DFT results

[PBEsol] Cd2Zn3S3Se2 (space group Imm2, #44): polycrystalline transverse sound velocity = 2.211 km/s, elastic-constant Debye temperature T_D = 261.4 K